Calculated properties

Formula, Case, Functional, Remark, Result
"thermal ALD of MoSi2 on Si-terminated hexagonal MoSi2(10-11) from MoOCl4, then SiHCl3, then H2", "doses: 10 Pa for 2 s then 100 Pa for 10 s then 100 Pa for 10 s, with 5 s purges", a mean-field microkinetic model on rev-vdW-DF2 (worse than guessing on published processes), "this model missed its lab check; some by-products' volatility is assumed; saturation is unsure, as dense layers rebuild the surface; no growth of MoSi2, with solid MoCl2 favoured; that may be false, as this functional puts deposition too far uphill", net Mo GPC at 100 °C 0.00 atoms/nm²; net Si GPC at 100 °C 0.00 atoms/nm²
Mo(C6H6)2/H2O2 thermal ALD process for Mo on Mo(110), "doses: 10 Pa for 2 s then 100 Pa for 10 s, with 5 s purges", a mean-field microkinetic model on optB88-vdW//rev-vdW-DF2 (worse than guessing on published processes), "this model missed its lab check; the model has no sink for the precursor's carbon, so any that stays limits growth; saturation is unsure, as dense layers rebuild the surface; no growth of Mo, with solid MoO2 favoured; that may be false, as this functional puts deposition too far uphill; the precursor alone deposits more if its residues can form a compound; the lack of growth may be false, as a ligand can't leave in the model", net Mo GPC at 300 °C 0.00 atoms/nm²